Calculated properties

Within PET-OMat-S (machine-learned potential), the Pd-Cu-In compound PdCuIn₂ in P4/mmm, no. 123 is found to have a bulk modulus B of 91 GPa.

Within DFT-PBEsol, GeAl₂O₄ in Ama2, no. 40 is found to have a bulk modulus B of 51 GPa.

Mg₃Zn₂STe₄ in Cm, no. 8 was studied in DFT-PBEsol, where its bulk modulus B equals 45 GPa.

Within MACE-MPA-0 (machine-learned potential), ReAg8 in I4/mmm is found to have a bulk modulus B of 97 GPa.

scandium hafnium nitride (ScHfN₂) in P6₃/mmc, no. 194 was studied in MACE-MPA-0 (machine-learned potential), where its bulk modulus B equals 218 GPa.

the V-W-Au-Pt compound VWAuPt in Pmmm, no. 47 was studied in PET-OMat-S (machine-learned potential), where its bulk modulus B equals 225 GPa.

Zn₄S₂SeTe in Cm, no. 8 was studied in DFT-r2SCAN, where its bulk modulus B equals 65 GPa.

Within PET-OMAD-S (machine-learned potential), scandium indium gallium nitride (Sc₂InGa₂N₅) in C2/m, no. 12 is found to have a bulk modulus B of 194 GPa.